crystal & symmetry & functional & result \\
\hline
Mg₂Pt₉Sn & P4/mmm & DFT (r2SCAN) & imaginary part of the interband dielectric function at 3 eV 14; imaginary part of the interband dielectric function at 5 eV 6.7 \\
Na₃Sr(O₂)₄ & Fmmm & DFT (r2SCAN) & imaginary part of the interband dielectric function at 3 eV 0.00; imaginary part of the interband dielectric function at 5 eV 1.2 \\
ZrV₄Mn₅ & P4/mmm & DFT (r2SCAN) & imaginary part of the interband dielectric function at 0.5 eV 48; imaginary part of the interband dielectric function at 0.75 eV 34; imaginary part of the interband dielectric function at 1 eV 30; imaginary part of the interband dielectric function at 1.25 eV 26; imaginary part of the interband dielectric function at 1.5 eV 22; imaginary part of the interband dielectric function at 2 eV 18 \\
Sc₂Pt₂In & Immm & DFT (r2SCAN) & imaginary part of the interband dielectric function at 0.5 eV 52; imaginary part of the interband dielectric function at 0.75 eV 40; imaginary part of the interband dielectric function at 1 eV 22; imaginary part of the interband dielectric function at 1.25 eV 18; imaginary part of the interband dielectric function at 1.5 eV 15; imaginary part of the interband dielectric function at 2 eV 15 \\
GaAl₅ & P3̄m1 & DFT (r2SCAN) & imaginary part of the interband dielectric function at 0.5 eV 217; imaginary part of the interband dielectric function at 0.75 eV 80; imaginary part of the interband dielectric function at 1 eV 34; imaginary part of the interband dielectric function at 1.25 eV 22; imaginary part of the interband dielectric function at 1.5 eV 31; imaginary part of the interband dielectric function at 2 eV 27 \\
LaRh₃Sb & Imma & DFT (r2SCAN) & imaginary part of the interband dielectric function at 0.5 eV 65; imaginary part of the interband dielectric function at 0.75 eV 50; imaginary part of the interband dielectric function at 1 eV 48; imaginary part of the interband dielectric function at 1.25 eV 32; imaginary part of the interband dielectric function at 1.5 eV 30; imaginary part of the interband dielectric function at 2 eV 22 \\
Zr₅SnSb₃ & P6₃/mcm & DFT (r2SCAN) & imaginary part of the interband dielectric function at 0.5 eV 53; imaginary part of the interband dielectric function at 0.75 eV 54; imaginary part of the interband dielectric function at 1 eV 42; imaginary part of the interband dielectric function at 1.25 eV 32; imaginary part of the interband dielectric function at 1.5 eV 26; imaginary part of the interband dielectric function at 2 eV 18 \\
Sr₂Ir₃CuGe₄ & P4̄m2 & DFT (r2SCAN) & imaginary part of the interband dielectric function at 0.5 eV 91; imaginary part of the interband dielectric function at 0.75 eV 65; imaginary part of the interband dielectric function at 1 eV 41; imaginary part of the interband dielectric function at 1.25 eV 27; imaginary part of the interband dielectric function at 1.5 eV 22; imaginary part of the interband dielectric function at 2 eV 10 \\
Hf₆SnSb₂ & P6̄2m & DFT (r2SCAN) & imaginary part of the interband dielectric function at 0.5 eV 43; imaginary part of the interband dielectric function at 0.75 eV 39; imaginary part of the interband dielectric function at 1 eV 32; imaginary part of the interband dielectric function at 1.25 eV 26; imaginary part of the interband dielectric function at 1.5 eV 39; imaginary part of the interband dielectric function at 2 eV 26 \\
V₂RhPd & P4/mmm & DFT (r2SCAN) & imaginary part of the interband dielectric function at 3 eV 22; imaginary part of the interband dielectric function at 5 eV 8.8 \\
ScNiGa & C2/m & DFT (r2SCAN) & imaginary part of the interband dielectric function at 3 eV 11; imaginary part of the interband dielectric function at 5 eV 9.0 \\
Sc₆Bi₂Sb₃Te & C2/m & r2SCAN+rVV10 & imaginary part of the interband dielectric function at 0.5 eV 4.5; imaginary part of the interband dielectric function at 0.75 eV 8.6; imaginary part of the interband dielectric function at 1 eV 11; imaginary part of the interband dielectric function at 1.25 eV 12; imaginary part of the interband dielectric function at 1.5 eV 13; imaginary part of the interband dielectric function at 2 eV 14 \\
Y₂AuAl₆Si₄ & R3̄m & DFT (r2SCAN) & imaginary part of the interband dielectric function at 0.5 eV 16; imaginary part of the interband dielectric function at 0.75 eV 20; imaginary part of the interband dielectric function at 1 eV 16; imaginary part of the interband dielectric function at 1.25 eV 13; imaginary part of the interband dielectric function at 1.5 eV 17; imaginary part of the interband dielectric function at 2 eV 20 \\
Lu₂NS & P6₃/mmc & DFT (r2SCAN) & imaginary part of the interband dielectric function at 0.5 eV 0.80; imaginary part of the interband dielectric function at 0.75 eV 0.08; imaginary part of the interband dielectric function at 1 eV 0.47; imaginary part of the interband dielectric function at 1.25 eV 1.5; imaginary part of the interband dielectric function at 1.5 eV 4.0; imaginary part of the interband dielectric function at 2 eV 7.3 \\
Sr2Pt3Sn & R-3m & DFT (r2SCAN) & imaginary part of the interband dielectric function at 0.5 eV 77; imaginary part of the interband dielectric function at 0.75 eV 49; imaginary part of the interband dielectric function at 1 eV 33; imaginary part of the interband dielectric function at 1.25 eV 26; imaginary part of the interband dielectric function at 1.5 eV 17; imaginary part of the interband dielectric function at 2 eV 12 \\
Mg3Pd4Ga4 & Immm & DFT (r2SCAN) & imaginary part of the interband dielectric function at 3 eV 8.4; imaginary part of the interband dielectric function at 5 eV 5.3 \\
PdPtZn2 & P4/mmm & DFT (r2SCAN) & imaginary part of the interband dielectric function at 0.5 eV 22; imaginary part of the interband dielectric function at 0.75 eV 15; imaginary part of the interband dielectric function at 1 eV 12; imaginary part of the interband dielectric function at 1.25 eV 13; imaginary part of the interband dielectric function at 1.5 eV 12; imaginary part of the interband dielectric function at 2 eV 12 \\
Pd₂PtAg₉ & P4/mmm & DFT (r2SCAN) & imaginary part of the interband dielectric function at 0.5 eV 7.4; imaginary part of the interband dielectric function at 0.75 eV 8.7; imaginary part of the interband dielectric function at 1 eV 12; imaginary part of the interband dielectric function at 1.25 eV 11; imaginary part of the interband dielectric function at 1.5 eV 15; imaginary part of the interband dielectric function at 2 eV 11 \\
PuAlSiH & P6̄m2 & DFT (r2SCAN) & imaginary part of the interband dielectric function at 3 eV 17; imaginary part of the interband dielectric function at 5 eV 12 \\
YCu3Au2 & P6/mmm & DFT (r2SCAN) & imaginary part of the interband dielectric function at 3 eV 8.2; imaginary part of the interband dielectric function at 5 eV 5.4 \\
Zr₆RhTe₂ & P6̄2m & DFT (r2SCAN) & imaginary part of the interband dielectric function at 3 eV 14; imaginary part of the interband dielectric function at 5 eV 8.1 \\
SmPtAs & P6₃/mmc & DFT (r2SCAN) & imaginary part of the interband dielectric function at 3 eV 11; imaginary part of the interband dielectric function at 5 eV 9.8 \\
Ba3Cu4Zn2 & C2/m & DFT (r2SCAN) & imaginary part of the interband dielectric function at 3 eV 5.9; imaginary part of the interband dielectric function at 5 eV 3.3 \\
KPt₅ & P6/mmm & DFT (r2SCAN) & imaginary part of the interband dielectric function at 0.5 eV 93; imaginary part of the interband dielectric function at 0.75 eV 64; imaginary part of the interband dielectric function at 1 eV 51; imaginary part of the interband dielectric function at 1.25 eV 41; imaginary part of the interband dielectric function at 1.5 eV 29; imaginary part of the interband dielectric function at 2 eV 19 \\
Sc₂HfNi & Cmcm & DFT (r2SCAN) & imaginary part of the interband dielectric function at 3 eV 12; imaginary part of the interband dielectric function at 5 eV 6.9 \\
La₂Mg₆Ge₃ & P6̄2m & DFT (r2SCAN) & imaginary part of the interband dielectric function at 0.5 eV 8.5; imaginary part of the interband dielectric function at 0.75 eV 20; imaginary part of the interband dielectric function at 1 eV 24; imaginary part of the interband dielectric function at 1.25 eV 29; imaginary part of the interband dielectric function at 1.5 eV 25; imaginary part of the interband dielectric function at 2 eV 35 \\
Y₂AuGe₃ & Fmmm & DFT (r2SCAN) & imaginary part of the interband dielectric function at 0.5 eV 56; imaginary part of the interband dielectric function at 0.75 eV 25; imaginary part of the interband dielectric function at 1 eV 23; imaginary part of the interband dielectric function at 1.25 eV 27; imaginary part of the interband dielectric function at 1.5 eV 29; imaginary part of the interband dielectric function at 2 eV 24 \\
CaRuRh2Ga4 & R-3m & DFT (r2SCAN) & imaginary part of the interband dielectric function at 3 eV 13; imaginary part of the interband dielectric function at 5 eV 5.4 \\
LaIrAsO & P4/nmm & DFT (r2SCAN) & imaginary part of the interband dielectric function at 0.5 eV 0.46; imaginary part of the interband dielectric function at 0.75 eV 3.6; imaginary part of the interband dielectric function at 1 eV 4.8; imaginary part of the interband dielectric function at 1.25 eV 5.6; imaginary part of the interband dielectric function at 1.5 eV 6.4; imaginary part of the interband dielectric function at 2 eV 4.7 \\
Mg₂ZrIr₂ & Cmmm & DFT (r2SCAN) & imaginary part of the interband dielectric function at 0.5 eV 40; imaginary part of the interband dielectric function at 0.75 eV 25; imaginary part of the interband dielectric function at 1 eV 22; imaginary part of the interband dielectric function at 1.25 eV 25; imaginary part of the interband dielectric function at 1.5 eV 26; imaginary part of the interband dielectric function at 2 eV 26 \\
Au₄InBiSb₂ & I4/mmm & DFT (r2SCAN) & imaginary part of the interband dielectric function at 3 eV 6.1; imaginary part of the interband dielectric function at 5 eV 3.1 \\
CaPdSi & P2₁3 & DFT (r2SCAN) & imaginary part of the interband dielectric function at 0.5 eV 34; imaginary part of the interband dielectric function at 0.75 eV 45; imaginary part of the interband dielectric function at 1 eV 40; imaginary part of the interband dielectric function at 1.25 eV 25; imaginary part of the interband dielectric function at 1.5 eV 20; imaginary part of the interband dielectric function at 2 eV 18 \\